Crystal & System & Theory & Remark & Result \\
\hline
amorphous SiO2 with a surface OH density of 4.1 nm⁻² & C atom (in C4H10AlO; bonded to 3 H and Al) of the adsorbed product of the step O-H* + AlMe2(OiPr) → O-AlMe(OiPr)* + CH4, coverage 0.69 per nm² & r2SCAN ΔSCF on r2SCAN+rVV10 geometries & not checked against measurements; one small patch, and a learned potential made the glass; the surface is metastable, as it has a lower form; the product may have lower forms & core-level C 1s binding-energy shift (relative to C bonded to 3 H and Al in gaseous AlMe2(OiPr)) -0.46 eV; initial-state part of the C 1s shift (relative to C bonded to 3 H and Al in gaseous AlMe2(OiPr)) 0.05 eV; final-state (screening) part of the C 1s shift (relative to C bonded to 3 H and Al in gaseous AlMe2(OiPr)) -0.51 eV \\
amorphous HfO2 with 6.7 F atoms/nm² & C atom (bonded to O and 2 C; one of 2 alike) of intact adsorbed acetylacetone (enol), coverage 0.84 per nm² & r2SCAN ΔSCF on r2SCAN+rVV10 geometries & not checked against measurements; one small patch, and a learned potential made the glass; the surface is metastable, as it has a lower form; less sure, as electrons probably drifted into a level that the hole pulls down & core-level C 1s binding-energy shift (relative to C bonded to O and 2 C in gaseous Hacac, C-O 1.25 Å, C-C 1.43 to 1.50 Å) 0.75 eV; final-state (screening) part of the C 1s shift (relative to C bonded to O and 2 C in gaseous Hacac, C-O 1.25 Å, C-C 1.43 to 1.50 Å) -1.36 eV \\